compound	space group	functional	remark	result
trigonal Mg5Cu3Sb5	#156	r²SCAN	-	energy of formation -0.30 eV per atom
ZrPt5Al2	P4/mmm	r²SCAN	-	volume 15.3 Å³ per atom
orthorhombic aluminum oxyfluoride (AlOF)	#70	r²SCAN	-	density 3.93 g/cm³; cohesive energy 5.83 eV/atom
BaIrAl	P4/nmm	a learned potential, on a structure that the potential relaxed and DFT didn't	-	volume by a learned potential, on a structure that it relaxed and DFT didn't 24.56 Å³ per atom; formation energy by a learned potential, on a structure that it relaxed and DFT didn't -0.514 eV per atom; energy above rivals by a learned potential, on a structure that it relaxed and DFT didn't 150 meV per atom
BaOsF6	R-3	r²SCAN	-	energy of formation -2.83 eV per atom
KNaO	Pnma	r²SCAN	-	hole self-trapping energy 0.56 eV; depth of the self-trapped hole's level 1.34 eV
BN: monolayer hexagonal BN with 3 Si added, structure c1fe82	-	our DFT code (PBEsol)	-	energy from the start -0.86 eV
indium-doped GeO2 containing 5 mol% SnO2, with a dopant concentration of 10^15 cm⁻³, after growth in 10^0 bar of hydrogen at 800 °C and anion share 1 followed by annealing at 750 °C	-	VASP (PBEsol with hybrid band edges)	hydrogen from H2 or its compound with the anion, whichever gives it the lower chemical potential	acceptor level 0.118 eV